DFT results

hexagonal Sc$_{2}$InO (P6$_{3}$/mmc), temperature: 300; Boltzmann equation in r2SCAN; mean ratio of phonon line width to phonon frequency at 300 K (DFT-BTE, r2SCAN): 0.72 %; relative coherence contribution to the lattice thermal conductivity at 300 K (BTE, r2SCAN): 0.58 %